Q: What does r2SCAN+U+rVV10 give for orthorhombic Fe3OCl6 (Amm2)?
A: The calculated band gap is 1.11 eV.

Q: What does HSE06 hybrid DFT give for cubic Mg3NF3 (Pm-3m)?
A: The calculated band gap is 5.36 eV.

Q: What does HSE06 hybrid DFT give for monoclinic AgAuBr3Cl (Cc)?
A: The calculated band gap is 1.74 eV.

Task: estimate the HSE06 hybrid DFT result for RbK(NO3)2 (R3m).
Answer: calculated band gap 5.16 eV

Q: What does r2SCAN+rVV10 give for monoclinic copper aluminum chloride CuAl2Cl7 (Cc)?
A: The calculated band gap is 3.39 eV.

Q: What does GW (G₀W₀@r2SCAN) give for tetragonal rubidium potassium sulfide RbK3S2 (P4mm)?
A: The calculated band gap is 4.12 eV.

Q: What does r2SCAN meta-GGA give for Ba3Pd2O5 (Immm)?
A: The calculated band gap is 0.00 eV.

Task: estimate the r2SCANh result for trigonal lithium copper beryllium sulfide LiCuBeS2 (P3m1).
Answer: calculated band gap 2.86 eV

Q: What does DFT (PBE) give for Li4Ba3As4 (Immm)?
A: The calculated band gap is 0.00 eV.

Q: What does r2SCAN+rVV10 give for monoclinic thallium manganese oxide Tl2MnO4 (C2/m)?
A: The calculated band gap is 0.66 eV.

Task: estimate the HSE06 hybrid DFT result for rhombohedral Pb2ScSbO6 (R3).
Answer: calculated band gap 4.09 eV

Q: What does DD-r2SCANH with spin-orbit coupling give for rhombohedral ZnSeO3 (R-3)?
A: The calculated band gap is 6.12 eV.

Task: estimate the r2SCAN+U result for trigonal cadmium nickel manganese fluoride CdNi4Mn7F24 (P312).
Answer: calculated band gap 3.01 eV

Q: What does HSE06 hybrid DFT give for rhombohedral cobalt iron oxide CoFe3O6 (R3)?
A: The calculated band gap is 2.87 eV.

Task: estimate the GW (G₀W₀@r2SCAN) result for tetragonal potassium sodium sulfide K3NaS2 (P-4m2).
Answer: calculated band gap 4.26 eV

Task: estimate the r2SCAN meta-GGA result for monoclinic sodium titanium antimonide Na5Ti2Sb4 (C2).
Answer: calculated band gap 0.34 eV

Task: estimate the GW (G₀W₀@r2SCAN) result for trigonal lithium zirconium nitride Li2ZrN2 (P-3m1) (start: r²SCAN).
Answer: calculated band gap 2.92 eV

Task: estimate the DFT (PBE) result for tetragonal Ag(BF4)F (P4/n).
Answer: calculated band gap 0.24 eV

Task: estimate the HSEsol result for hexagonal rubidium cadmium phosphide RbCdP (P-6m2).
Answer: calculated band gap 0.83 eV

Task: estimate the r2SCAN+rVV10 result for tetragonal ZnCP2 (I-42d).
Answer: calculated band gap 1.04 eV

Task: estimate the HSE06 hybrid DFT result for CuZrTe2Cl6 (P-1).
Answer: calculated band gap 1.33 eV

Q: What does HSE06 hybrid DFT give for LiCuBeGe (F-43m)?
A: The calculated band gap is 0.00 eV.

Q: What does r2SCAN+U give for hexagonal barium iron ruthenium oxide Ba2FeRuO6 (P-6m2)?
A: The calculated band gap is 1.21 eV.

Q: What does r2SCAN meta-GGA give for monoclinic yttrium rhodium boride YRhB (C2/c)?
A: The calculated band gap is 0.00 eV.

Q: What does DFT (PBE) give for YMn2Co2 (I4/mmm)?
A: The calculated band gap is 0.00 eV.

Q: What does r2SCAN meta-GGA give for tetragonal La2AgIn intermetallic (P4/mmm)?
A: The calculated band gap is 0.00 eV.

Task: estimate the r2SCAN meta-GGA result for hexagonal niobium nickel carbide Nb2NiC (P63/mmc).
Answer: calculated band gap 0.00 eV

Q: What does r2SCAN0 give for seifertite (SiO2) (Pbcn)?
A: The calculated band gap is 9.70 eV.
Experimentally, SiO2 (amorphous, fused silica) has a band gap of 9.0 eV (298 K).

Task: estimate the HSE06 hybrid DFT result for trigonal Dy2GeI2 (P-3m1) (remark: 4f levels left out).
Answer: calculated band gap 0.44 eV

Q: What does DFT (PBE) give for rhombohedral LiOCN (R3m)?
A: The calculated band gap is 4.82 eV.

Task: estimate the HSEsol result for Li2Te (P4/nmm).
Answer: calculated band gap 2.63 eV

Task: estimate the HSE06 hybrid DFT result for RbPmF4 (P4/mmm) (remark: 4f levels left out).
Answer: calculated band gap 8.41 eV